Calculated properties

gaseous CH2NHMe (name: methylaminomethyl radical) was studied in binary-encounter-Bethe (BEB) theory on G0W0 levels//ωB97X-D3(BJ) (remark: not checked against measurements), where its total EI cross section (8 eV) equals 0.195 Å², its total EI cross section (10 eV) equals 0.482 Å², its total EI cross section (12 eV) equals 0.824 Å², its total EI cross section (15 eV) equals 1.53 Å², its total EI cross section (20 eV) equals 3.29 Å² and its total EI cross section (30 eV) equals 6.00 Å².